First-principles data

Compound & Space group & System & Method & Calculated band gap [eV] & measured \\
\hline
Zr3CN2 & P-3m1 & on the lattice of Ti3CN2 & HSE & 0.0 & - \\
GeBi2Te4 & R-3m & -1.5% uniaxial strain along [0001] & HSE & 0.9 & unstrained GeBi2Te4 (R-3m): band gap = 0.23 eV \\
SnGe7Si4 & P1 & - & HSE & 0.9 & - \\
ZnGaAlSeTe3 & P1 & on the lattice of ZnInAlSeTe3 & GGA-PBEsol & 1.3 & - \\
Ta5Pd2 intermetallic & I4/mmm & - & r2SCAN+rVV10 & 0.0 & - \\
germanium(II) sulfide & Cmc2_1 & - & PBE0 & 2.0 & GeS (Pnma): band gap = 1.8 eV (300 K) \\
YIrH6 & R-3m & - & vdW-DF2 & 2.1 & - \\
Mg7ZnO8 & Pmmm & - & DD-r2SCANH & 7.5 & - \\
α-quartz SiO2 & P3221 & - & HSE & 7.8 & band gap = 9.0 eV (quartz, approximate) \\
BeAl2Te3Se & P1 & +3% uniaxial strain along [100] & GLLB-SC & 3.0 & - \\
potassium calcium antimonide (KCaSb) & P4/nmm & - & DD-RSH-CAM & 2.4 & - \\
LiHfPtTl intermetallic & F-43m & - & r²SCAN & 1.1 & - \\
lithium indium yttrium selenide (Li2InYSe4) & P2/m & - & HSE & 1.4 & - \\
cesium silver calcium hydride (CsAgCaH4) & I4mm & - & GGA-PBEsol & 1.3 & - \\
sodium osmium fluoride (NaOsF6) & R-3 & - & evGW0@r2SCAN & 6.3 & - \\
Cd3ZnSe2Te2 & R3m & - & HSE & 1.1 & - \\